Simulation summary

Q: What does r²SCAN give for the calcium aluminum silicide CaAl$_2$Si$_2$ [P6$_3$/mmc]?
A: The DOS within ~0.2 eV of E$_F$ is 0.145 states/eV per atom.

Q: What does HSE06 give for the hafnium titanium aluminum boride HfTi$_2$AlB [P4/mmm]?
A: The DOS within ~0.2 eV of E$_F$ is 0.421 states/eV per atom.

Task: estimate the PBEsol result for TiNiGa intermetallic [P$\bar{6}$2m] (+1% biaxial (10$\bar{1}$0) strain at constant perpendicular cell length).
Answer: DOS within ~0.2 eV of E$_F$ 0.667 states/eV per atom, strain energy 3.092 meV per atom and mean in-plane stress σ$_∥$ (positive = tensile) 3.502 GPa

Q: What does vdW-DF-cx give for Au$_5$Ag intermetallic [P$\bar{6}$m2]?
A: The DOS within ~0.2 eV of E$_F$ is 0.294 states/eV per atom.

Q: What does HSE06 give for Hf$_2$VAu intermetallic [P4/mmm]?
A: The DOS within ~0.2 eV of E$_F$ is 0.779 states/eV per atom and the Fermi velocity averaged over the Fermi surface is 4.266 10⁵ m/s.

Task: estimate the PBEsol+D3 result for K$_5$InO$_2$S [P4/mmm].
Answer: DOS within ~0.2 eV of E$_F$ 0.286 states/eV per atom

Q: What does r²SCAN give for the titanium zirconium nitride Ti$_4$ZrN$_4$ [I4/m]?
A: The DOS within ~0.2 eV of E$_F$ is 0.469 states/eV per atom.

Q: What does r2SCAN+SOC give for V$_3$Cr intermetallic [P4/mmm]?
A: The DOS within ~0.2 eV of E$_F$ is 1.409 states/eV per atom.

Task: estimate the SCAN result for TaTe2 [P63/mmc] (on the lattice of VTe2).
Answer: DOS within ~0.2 eV of E$_F$ 0.772 states/eV per atom

Task: estimate the r²SCAN result for the lanthanum aluminum sulfide La$_3$AlS [Pm$\bar{3}$m].
Answer: DOS within ~0.2 eV of E$_F$ 0.570 states/eV per atom

Task: estimate the HSE06 result for WP2 [Immm] (on the lattice of TaP2).
Answer: DOS within ~0.2 eV of E$_F$ 0.428 states/eV per atom

Q: What does MS0 give for Pt$_2$AgZn intermetallic [Pmmm]?
A: The DOS within ~0.2 eV of E$_F$ is 0.363 states/eV per atom and the Fermi velocity averaged over the Fermi surface is 7.659 10⁵ m/s.

Task: estimate the HSE12s result for NbTiGe [I4/mmm].
Answer: DOS within ~0.2 eV of E$_F$ 0.427 states/eV per atom

Task: estimate the HSE06 result for TiPtAl5 [P4/mmm].
Answer: DOS within ~0.2 eV of E$_F$ 0.334 states/eV per atom

Task: estimate the HSE06 result for antiperovskite La$_3$InO [Pm$\bar{3}$m] (under uniaxial strain of +2.25% in the [110] direction, other dimensions fixed).
Answer: DOS within ~0.2 eV of E$_F$ 0.494 states/eV per atom, strain energy 4.689 meV per atom and uniaxial stress (+ tensile, − compressive) 2.536 GPa

Task: estimate the LDA result for the tantalum hafnium vanadium carbide TaHf$_4$VC$_3$ [P3m1].
Answer: DOS within ~0.2 eV of E$_F$ 0.943 states/eV per atom and max. atomic spin moment m$_s$ 0.001 μ_B

Q: What does HSE06 give for Ti$_6$CSb [R$\bar{3}$]?
A: The DOS within ~0.2 eV of E$_F$ is 0.360 states/eV per atom, the Hill shear modulus is 86.88 GPa, the Young's modulus E in the Hill approximation is 216.4 GPa, the elastic stiffness constant C$_{11}$ is 258.2 GPa, the elastic stiffness constant C$_{12}$ is 69.17 GPa and the elastic stiffness constant C$_{13}$ is 90.92 GPa.

Task: estimate the PBEsol result for NdNi4Cd [F-43m] (remark: doubtful).
Answer: DOS within ~0.2 eV of E$_F$ 1.581 states/eV per atom and electron spin polarization in an energy window around E$_F$ 70.73 %

Task: estimate the LAK result for VTaCN [P$\bar{6}$m2].
Answer: DOS within ~0.2 eV of E$_F$ 0.543 states/eV per atom and Fermi velocity averaged over the Fermi surface 4.458 10⁵ m/s

Q: What does AM05 give for Zr3NbGa2N2 [P3m1]?
A: The DOS within ~0.2 eV of E$_F$ is 0.470 states/eV per atom.

Task: estimate the r²SCAN result for the yttrium gold nickel germanide YAuNiGe$_2$ [I$\bar{4}$m2] (with the lattice vectors of YCuNiGe$_2$).
Answer: DOS within ~0.2 eV of E$_F$ 0.358 states/eV per atom, free-carrier plasma energy averaged over all directions 5.223 eV, basal-plane Drude plasma energy ħω_p 4.633 eV, c-axis Drude plasma frequency 6.238 eV, orientation-averaged ρλ product 12.83 10⁻¹⁶ Ω m² and product of resistivity and electron mean free path in the ab plane 15.83 10⁻¹⁶ Ω m²

Task: estimate the HSEsol+SOC result for Nb$_2$Al intermetallic [I4/mmm].
Answer: DOS within ~0.2 eV of E$_F$ 0.846 states/eV per atom and Fermi velocity averaged over the Fermi surface 3.210 10⁵ m/s

Q: What does PBEsol give for TiCuGa$_2$ intermetallic [P4/mmm]?
A: The DOS within ~0.2 eV of E$_F$ is 0.409 states/eV per atom, the Fermi velocity averaged over the Fermi surface is 4.891 10⁵ m/s, the Hill shear modulus is 75.57 GPa, the Young's modulus E in the Hill approximation is 190.3 GPa, the elastic stiffness constant C$_{11}$ is 214.2 GPa and the elastic stiffness constant C$_{12}$ is 87.12 GPa.

Q: What does rSCAN give for PtPbSeTe [Pmn2$_1$]?
A: The DOS within ~0.2 eV of E$_F$ is 0.378 states/eV per atom.

Q: What does mTASK give for FeGa [Pm-3m] (on the lattice of FeAl)?
A: The DOS within ~0.2 eV of E$_F$ is 0.780 states/eV per atom, the Fermi velocity averaged over the Fermi surface is 4.414 10⁵ m/s, the electron spin polarization in an energy window around E$_F$ is -74.81 % and the max. atomic spin moment m$_s$ is 2.539 μ_B.

Task: estimate the r2SCAN+rVV10 result for the hafnium chromium nitride Hf$_2$CrN$_3$ [Immm] ((001) in-plane biaxial strain of -0.75%).
Answer: DOS within ~0.2 eV of E$_F$ 0.242 states/eV per atom, electron spin polarization in an energy window around E$_F$ -10.05 % and max. atomic spin moment m$_s$ 2.660 μ_B

Q: What does r²SCAN give for TiWPtAl$_3$ intermetallic [Amm2] (uniaxially strained by -3% along [010])?
A: The DOS within ~0.2 eV of E$_F$ is 0.277 states/eV per atom, the strain energy is 6.224 meV per atom and the uniaxial stress (+ tensile, − compressive) is -4.426 GPa.

Q: What does PBEsol give for HfP2 [P4/nmm]?
A: The DOS within ~0.2 eV of E$_F$ is 0.315 states/eV per atom.

Q: What does BEEF-vdW give for the silver silicide Ag$_3$Si [Cmmm]?
A: The DOS within ~0.2 eV of E$_F$ is 0.338 states/eV per atom, the Hill shear modulus is 18.65 GPa, the Young's modulus E in the Hill approximation is 51.88 GPa, the Hill-averaged Poisson ratio is 0.391, the longitudinal acoustic velocity (polycrystalline average) is 3.564 km/s and the S-wave velocity of the polycrystalline material is 1.506 km/s.

Q: What does MN15-L give for NbIrAgAl intermetallic [F$\bar{4}$3m]?
A: The DOS within ~0.2 eV of E$_F$ is 0.362 states/eV per atom and the Fermi velocity averaged over the Fermi surface is 1.697 10⁵ m/s.

Q: What does rSCAN give for SnGe [F-43m]?
A: The DOS within ~0.2 eV of E$_F$ is 0.014 states/eV per atom.

Task: estimate the LDA result for GaAlNP [P-4m2].
Answer: DOS within ~0.2 eV of E$_F$ 0.092 states/eV per atom